{"compound": "AuPt5", "space_group": "C2/m", "system": "at 16 GPa", "method": "r2SCAN+rVV10", "density of states within about 0.2 eV of the Fermi energy [states/eV per atom]": 1.315}
{"compound": "CdRuNi2C", "space_group": "P4/mmm", "system": "+3% uniaxial strain along [100]", "method": "DFT (PBEsol)", "volume per atom [Å³ per atom]": 12.0}
{"compound": "In2Sc3Ga2As7", "space_group": "I4mm", "method": "MACE-MPA-0 (machine-learned potential)", "remark": "without LO-TO splitting", "maximum zone-center phonon frequency (no LO-TO splitting) [cm-1]": 207}
{"compound": "copper niobium sulfide", "space_group": "I-42m", "method": "PET-OMAD-S (machine-learned potential)", "Voigt–Reuss–Hill shear modulus [GPa]": 16.60, "VRH Young's modulus [GPa]": 46.98, "C11 [GPa]": 106.9, "C12 [GPa]": 86.32, "C13 [GPa]": 83.45, "C33 [GPa]": 107.0}
{"compound": "Mo2CoPtAl8", "space_group": "R3", "system": "-4.5% biaxial strain in the (10-10) plane, other dimensions held", "method": "DFT (PBEsol)", "density of states within about 0.4 eV of the Fermi energy [states/eV per atom]": 0.350, "strain energy [meV per atom]": 75.90, "average in-plane normal stress (+ tensile, − compressive) [GPa]": -20.40}
{"compound": "MgAg2Zn6", "space_group": "C2/m", "method": "SevenNet-0 (machine-learned potential)", "remark": "without LO-TO splitting", "maximum zone-center phonon frequency (no LO-TO splitting) [cm-1]": 219}
{"compound": "UPt2In", "space_group": "I4/mmm", "system": "+1% biaxial strain in the (001) plane", "method": "rev-vdW-DF2", "total magnetic moment per atom [μ_B/atom]": 0.00}
{"compound": "In5Ga3Sb8", "space_group": "C2/m", "method": "SevenNet-0 (machine-learned potential)", "formation energy [eV atom⁻¹]": 0.00}